First-principles data

According to r2SCAN, Sn₄GeC₃ in No. 215 has a density of 6.404 g/cm³, a mean distance to the nearest neighbour of 2.284 Å, a lattice constant a of 5.329 Å, a mean distance from C to its 4 nearest neighbours of 2.257 Å and a mean distance from Ge to its 4 nearest neighbours of 2.476 Å.
At the BEEF-vdW level, a MgSn₅(101̄0) slab in No. 189 (14.8 Å slab) shows a calculated band gap of 0.0 eV.